Calculated properties

| formula | space group | functional | remark | result |
|---|---|---|---|---|
| tetragonal La2Ga2Al5 | No. 123 | r2SCAN | - | average imaginary part of the interband relative permittivity (800–2500 nm) 38 |
| tetragonal Pd4AgAl | No. 123 | r2SCAN | - | plasma energy 6.43 eV; vF,rms 7.62 ×10⁵ m/s; resistivity–mean free path product (ρλ) 9.69 ×10⁻¹⁶ Ω m²; smallest intraband plasma frequency 6.17 eV; max. plasma freq. 6.56 eV; ρλ along the most favorable axis 8.63 ×10⁻¹⁶ Ω m² |
| Ni3Si4 | C2/m | r2SCAN | - | ΔEf -0.36 eV atom⁻¹ |
| orthorhombic CsEr2Cu3S5 | No. 63 | HSE06 | 4f levels left out | computed band gap 2.47 eV |